rMS-RPBEl run on SrTi₂HfO₆ (P-6m2, No. 187), on the lattice of SrAl2HfO6 finished: net spin moment = 0.19 μ_B/atom
DFT-HSE06 run on Hf₄Si₂CO (P-3m1, No. 164) finished: volume = 15.0 Å³/atom
HSE06+D3 run on C₆H₅FN₂S₂ (P2₁/c, No. 14) finished: effective mass of electrons = 2.51 m_e
DFT-HSE06 run on LiNi₂IO₆ (R3, No. 146) finished: net spin moment = 0.00 μ_B/atom